{"formula": "KCaAl2F9", "sg": "C222_1, no. 20", "xc": "r²SCAN", "average volume of potassium atoms by Bader partitioning [Å^3]": 19.0, "average volume of calcium atoms by Bader partitioning [Å^3]": 11.9, "average volume of aluminum atoms by Bader partitioning [Å^3]": 3.0, "average volume of fluorine atoms by Bader partitioning [Å^3]": 14.2}
{"formula": "Sc2Mg2Ni3", "sg": "R-3m", "xc": "r²SCAN", "average volume of scandium atoms by Bader partitioning [Å^3]": 11.4, "average volume of magnesium atoms by Bader partitioning [Å^3]": 7.4, "average volume of nickel atoms by Bader partitioning [Å^3]": 25.9}
{"formula": "Sr2CoCuSn4", "sg": "Amm2, no. 38", "xc": "r²SCAN", "average volume of strontium atoms by Bader partitioning [Å^3]": 20.2, "average volume of cobalt atoms by Bader partitioning [Å^3]": 18.1, "average volume of copper atoms by Bader partitioning [Å^3]": 18.9, "average volume of tin atoms by Bader partitioning [Å^3]": 31.2}
{"formula": "Sc2Ag3Ga2", "sg": "Cmmm, no. 65", "xc": "r²SCAN", "average volume of scandium atoms by Bader partitioning [Å^3]": 12.0, "average volume of silver atoms by Bader partitioning [Å^3]": 21.1, "average volume of gallium atoms by Bader partitioning [Å^3]": 20.1}
{"formula": "Rb2LiAlBi2", "sg": "Ibam, no. 72", "xc": "r²SCAN+rVV10", "average volume of rubidium atoms by Bader partitioning [Å^3]": 31.9, "average volume of lithium atoms by Bader partitioning [Å^3]": 4.4, "average volume of aluminum atoms by Bader partitioning [Å^3]": 13.8, "average volume of bismuth atoms by Bader partitioning [Å^3]": 59.6}
{"formula": "La2Zn4Ga3Sn", "sg": "P-4m2, no. 115", "xc": "r²SCAN", "average volume of lanthanum atoms by Bader partitioning [Å^3]": 23.4, "average volume of zinc atoms by Bader partitioning [Å^3]": 17.5, "average volume of gallium atoms by Bader partitioning [Å^3]": 20.5, "average volume of tin atoms by Bader partitioning [Å^3]": 25.4}
{"formula": "C16H8N6", "sg": "P21/c", "xc": "r²SCAN+rVV10", "average volume of carbon atoms by Bader partitioning [Å^3]": 10.3, "average volume of hydrogen atoms by Bader partitioning [Å^3]": 6.0, "average volume of nitrogen atoms by Bader partitioning [Å^3]": 16.7}
{"formula": "Mn2H2I7", "sg": "P1", "xc": "r²SCAN+U+rVV10", "average volume of manganese atoms by Bader partitioning [Å^3]": 13.3, "average volume of hydrogen atoms by Bader partitioning [Å^3]": 7.0, "average volume of iodine atoms by Bader partitioning [Å^3]": 44.9}
{"formula": "MoSbO5", "sg": "P2_1/c, no. 14", "xc": "r²SCAN+U", "average volume of molybdenum atoms by Bader partitioning [Å^3]": 10.3, "average volume of antimony atoms by Bader partitioning [Å^3]": 8.8, "average volume of oxygen atoms by Bader partitioning [Å^3]": 13.7}
{"formula": "RbK3Na2As2", "sg": "P3m1", "xc": "r²SCAN+rVV10", "average volume of rubidium atoms by Bader partitioning [Å^3]": 32.0, "average volume of potassium atoms by Bader partitioning [Å^3]": 24.8, "average volume of sodium atoms by Bader partitioning [Å^3]": 13.6, "average volume of arsenic atoms by Bader partitioning [Å^3]": 63.2}
{"formula": "ZrZn16", "sg": "Cmcm, no. 63", "xc": "r²SCAN", "average volume of zirconium atoms by Bader partitioning [Å^3]": 14.5, "average volume of zinc atoms by Bader partitioning [Å^3]": 14.9}
{"formula": "Ti2MoCo", "sg": "Fm-3m", "xc": "r²SCAN", "average volume of titanium atoms by Bader partitioning [Å^3]": 10.0, "average volume of molybdenum atoms by Bader partitioning [Å^3]": 19.9, "average volume of cobalt atoms by Bader partitioning [Å^3]": 16.8}